DFT results

## GaP:Zn (N_Zn = 10^16.9 cm⁻³, T_growth = 800 °C, anion share = 0.5)
VASP (PBEsol with hybrid band edges) results
log10 of the holes per cm³: 16.88
log10 of the compensating charge per cm³: 13.08
supersaturation: -0.972 eV

## Cs3KH4 [I-43m]
r2SCAN+rVV10 results
net moment: 0.00 μB/atom